| Crystal | Symmetry | Case | Functional | Volume [Å³ per atom] |
|---|---|---|---|---|
| C7Br5N | Pc | - | HSE06+D3 | 22.6 |
| Rh8Au | I4/mmm | -1% biaxial strain in the (001) plane | DFT-r2SCAN | 14.0 |
| HfSn3S7Se | R3m | -2.4% biaxial strain in the (0001) plane | DFT-HSE06 | 23.0 |
| IrNiCu9Al | P3m1 | - | PET-OMat-S (machine-learned potential) | 12.2 |
| Sr3AsClBr2 | P4/mmm | - | DFT-PBEsol | 32.9 |
| BaNa2GeSSe3 | Cm | +1% biaxial strain in the (001) plane | SevenNet-0 (machine-learned potential) | 28.3 |
| In4STe5 | C2/m | - | MACE-MPA-0 (machine-learned potential) | 31.9 |
| CoPt2PdSi4 | Pm | - | DFT-r2SCAN | 14.1 |